Computed values

| Compound | Theory | Remark | Γ_ex per path for adatom exchange with a surface atom at 25 °C [s⁻¹] | Γ_ex per path for adatom exchange with a surface atom at 100 °C [s⁻¹] | Γ_ex per path for adatom exchange with a surface atom at 250 °C [s⁻¹] | Γ_ex per path for adatom exchange with a surface atom at 400 °C [s⁻¹] |
|---|---|---|---|---|---|---|
| single Cu adatom on the Cu_0.75Sn_0.25 surface alloy on Cu(100) (alloyed in the top layer only) | transition-state theory on PBEsol with r2SCAN+rVV10's prefactor | not checked against measurements; the adatom is partly embedded, or the surface buckles under it; the added element's arrangement is assumed; the prefactor is assumed, and may be tenfold off | 5.5e+06 | 9e+07 | 2.2e+09 | 1.3e+10 |